According to r2SCAN shifted to the HSE06 gap, CaB5O7F3 (Cmc2_1) has a refractive index at long wavelengths of 1.52, an electronic permittivity of 2.32, a refractive index at 589 nm of 1.53, a birefringence at long wavelengths of 0.058, a birefringence at 589 nm of 0.060 and a Abbe number of 100.